DFT results

mercury polonide (HgPo) (space group P3_121), (10-10) surface, film thickness 9.3 Å by GGA-PBEsol → surface energy 0.43 J/m2
Sr6SeTe5 (010) (space group C2/m), film thickness 20.8 Å by r2SCAN+SOC (remark: doubtful: it includes the strain energy of another functional's geometry) → surface energy 0.63 J/m2
V2PtNi8 (100) (space group C2/m), film thickness 12.4 Å by WC (remark: doubtful: it includes the strain energy of another functional's geometry) → surface energy 3.46 J/m2
lithium peroxide (LiO) (space group Pnma), (001) surface, film thickness 12.3 Å by r2SCAN+rVV10 → surface energy 1.19 J/m2